Computed values

PbTi$_{2}$ (P6$_{3}$/mmc, #194) | vdW-DF3-opt2 (remark: without LO-TO splitting) | highest optical phonon frequency at Γ 260 cm^-1
BiLiRb$_{2}$ (Cmcm, #63) | DFT (r2SCAN) | formation enthalpy -0.55 eV per atom